Formula	Symmetry	System	Method	Remark	Result
Cu4NaSb2	R-3m, no. 166	r²SCAN geometry	r2SCAN meta-GGA	-	specific Sharvin conductance, (0001) plane 0.0458 ×10¹⁵ S/m²; specific Sharvin conductance, (10-10) plane 0.466 ×10¹⁵ S/m²; specific Sharvin conductance, (11-20) plane 0.443 ×10¹⁵ S/m²; specific Sharvin conductance, (10-11) plane 0.461 ×10¹⁵ S/m²
amorphous SiO2 film surface with an areal OH density of 4.1/nm²	-	reaction Ru(dmbd)(CO)3 → Ru(dmbd)(CO)2* + CO (Ru(dmbd)(CO)3 = tricarbonyl(2,3-dimethylbutadiene)ruthenium) at a full inhibitor layer of butylphosphonic acid (bound by BuPO3H2 + OH* → PC4H10O3* + H2O; 3.4 per nm²), less one molecule per cell,, 1.45 nm² of surface per supercell	ωB97M-V//r2SCAN+rVV10	not checked against measurements; from a constrained structure, not a true saddle; one patch of a glass that a learned potential made; the constraint may raise the top; the slab has a lower form; the true top may be higher	transition-state level, with the zero of energy at the separated reactants 1.73 eV; ΔE‡ (from the adsorbed state) 2.66 eV
peracetic acid (PAA) oxidation of the Si–Si bond of the Si model cluster SiH2(OH)–Si(SiH3)3 in aqueous solution	-	3 additional explicit water molecules, 1 M etchant, stepwise oxidation, alternative to the lowest pathway found	r2SCAN-D4/SMD//B3LYP-D4	this method missed its lab check	Δ‡G at 25 °C (greatest increase from the reactants or any preceding local minimum) 53.6 kJ/mol
Si0.5Ge0.5(100)-2×1 with one H saturating the dangling bond of each dimer atom	-	etch step (*Ge)(*GeH)(*Si)SiF + HF(g) + H2O(g) → (*GeH)(*Si)SiF2 + *GeH + H2O(g) (HF breaking the Si-Ge back bond, with H2O as the proton's relay), Si site with initial bond lengths Si–F 1.61 Å, Si–Si 2.36 Å, Si–Ge 2.39 and 2.46 Å, cleavage of the 2.39 Å bond, 1.22 nm² surface cell	r2SCAN+rVV10	one random arrangement of the alloy	ΔE_ZPE (coadsorption of both molecules, before reaction) 0.16 eV; ZPE correction to the reaction energy (separated reactants → separated products) 0.01 eV